DFT results

Q: What does DFT-PBEsol give for monoclinic HfZr₂TiS₄O₄ (No. 5) (remark: doubtful: the cell and its end members may not have kept one structure)?
A: The mixing energy relative to HfZr₂TiO₈ and HfZr₂TiS₈ in the C222 structure is 196.3 meV per atom.

Q: What does WC give for monoclinic HfZr₂TiSO₇ (No. 5) (remark: doubtful: the cell and its end members may not have kept one structure)?
A: The mixing energy relative to HfZr₂TiO₈ and HfZr₂TiS₈ in the C222 structure is 141.2 meV per atom.